{"formula": "Pr5Co2B6", "sg": "R-3m, No. 166", "xc": "DFT-r2SCAN", "product of λ and the phonons' mean square energy [meV²]": 184, "logarithmic mean energy of the phonons that couple in r2SCAN [meV]": 18.6}
{"formula": "Ta4W3", "sg": "I4/mmm", "xc": "Eliashberg theory (on r2SCAN's linear response, with PBEsol's spin-orbit correction)", "product of λ and the phonons' mean square energy [meV²]": 141, "logarithmic mean energy of the phonons that couple in r2SCAN, with any correction for spin-orbit coupling [meV]": 14.9}
{"formula": "fluorite-type NiSi2", "xc": "DFT-r2SCAN", "product of λ and the phonons' mean square energy [meV²]": 209, "logarithmic mean energy of the phonons that couple in r2SCAN, with any correction for spin-orbit coupling [meV]": 20.2}
{"formula": "Mg3Pt5", "sg": "Cmmm, No. 65", "xc": "DFT-r2SCAN", "product of λ and the phonons' mean square energy [meV²]": 58.4, "logarithmic mean energy of the phonons that couple in r2SCAN [meV]": 11.8}